crystal	space group	system	functional	result
Ta4Ru5	I4/mmm, #139	(001)-oriented surface, slab: large	learned potential, on a structure that it relaxed and DFT didn't	MLIP adsorption energy of H (MLIP-relaxed structure, no DFT relaxation) -0.41 eV
TiNi4Ga3	R-3m, #166	(0001)-oriented surface, slab: large	learned potential, on a structure that it relaxed and DFT didn't	MLIP adsorption energy of H (MLIP-relaxed structure, no DFT relaxation) -0.16 eV; MLIP adsorption energy of N (MLIP-relaxed structure, no DFT relaxation) 0.67 eV; MLIP-predicted adsorption energy difference (H minus N) at the MLIP-optimized geometry without DFT reoptimization -0.83 eV
Ni5BeGa2B2	P4/mbm, #127	(100)-oriented surface, slab: large	learned potential, on a structure that it relaxed and DFT didn't	MLIP adsorption energy of H (MLIP-relaxed structure, no DFT relaxation) -0.60 eV; CO adsorption energy from a machine learning potential (structure relaxed with that potential, not DFT) -1.22 eV; MLIP adsorption energy of H relative to that of CO (MLIP-relaxed structure, no DFT relaxation) 0.62 eV
Ba24LaO25	R-3m, #166	(50-52)-oriented surface, slab: large	learned potential, on a structure that it relaxed and DFT didn't	MLIP adsorption energy of H (MLIP-relaxed structure, no DFT relaxation) -0.04 eV
Ca2MgPd2	Immm	(001) surface	learned potential, on a structure that it relaxed and DFT didn't	MLIP adsorption energy of H (MLIP-relaxed structure, no DFT relaxation) -0.24 eV; CO adsorption energy from a machine learning potential (structure relaxed with that potential, not DFT) -0.47 eV; MLIP adsorption energy of H relative to that of CO (MLIP-relaxed structure, no DFT relaxation) 0.22 eV
NiZrTe	P-3m1, #164	(0001)-oriented surface	learned potential, on a structure that it relaxed and DFT didn't	MLIP adsorption energy of H (MLIP-relaxed structure, no DFT relaxation) -0.01 eV
Mn2As2O7 (manganese(II) diarsenate)	C2/c, #15	(110)-oriented surface, slab: large	learned potential, on a structure that it relaxed and DFT didn't	MLIP adsorption energy of H (MLIP-relaxed structure, no DFT relaxation) 0.34 eV
ScTiAsP	P4/nmm, #129	(001)-oriented surface, slab: large	learned potential, on a structure that it relaxed and DFT didn't	MLIP adsorption energy of H (MLIP-relaxed structure, no DFT relaxation) 0.54 eV; CO adsorption energy from a machine learning potential (structure relaxed with that potential, not DFT) -0.75 eV; MLIP adsorption energy of H relative to that of CO (MLIP-relaxed structure, no DFT relaxation) 1.29 eV
RuZn	P4/nmm	(001) surface	learned potential, on a structure that it relaxed and DFT didn't	MLIP adsorption energy of H (MLIP-relaxed structure, no DFT relaxation) 0.12 eV; CO adsorption energy from a machine learning potential (structure relaxed with that potential, not DFT) -0.23 eV; MLIP adsorption energy of H relative to that of CO (MLIP-relaxed structure, no DFT relaxation) 0.35 eV
Pb9Nb8S16F18	P-3, #147	(0001)-oriented surface, slab: large	learned potential, on a structure that it relaxed and DFT didn't	MLIP adsorption energy of H (MLIP-relaxed structure, no DFT relaxation) -0.33 eV; OOH adsorption energy from a machine learning potential (structure relaxed with that potential, not DFT) 4.34 eV; MLIP adsorption energy of H relative to that of OOH (MLIP-relaxed structure, no DFT relaxation) -4.67 eV
Mn3CoAs3	Pnma	(110) surface, slab: large	learned potential, on a structure that it relaxed and DFT didn't	MLIP adsorption energy of H (MLIP-relaxed structure, no DFT relaxation) -0.47 eV; MLIP adsorption energy of S (MLIP-relaxed structure, no DFT relaxation) -1.64 eV; MLIP-predicted adsorption energy difference (H minus S) at the MLIP-optimized geometry without DFT reoptimization 1.18 eV
WTe	P63/m, #176	(10-10)-oriented surface, slab: large	learned potential, on a structure that it relaxed and DFT didn't	MLIP adsorption energy of H (MLIP-relaxed structure, no DFT relaxation) 0.60 eV
ZrCuGe2	P4/nmm, #129	(112)-oriented surface, slab: large	learned potential, on a structure that it relaxed and DFT didn't	MLIP adsorption energy of H (MLIP-relaxed structure, no DFT relaxation) -0.57 eV; OH adsorption energy from a machine learning potential (structure relaxed with that potential, not DFT) -1.28 eV; MLIP adsorption energy of H relative to that of OH (MLIP-relaxed structure, no DFT relaxation) 0.71 eV
Ti4V2O9	P-3c1, #165	(01-12)-oriented surface	learned potential, on a structure that it relaxed and DFT didn't	MLIP adsorption energy of H (MLIP-relaxed structure, no DFT relaxation) 0.73 eV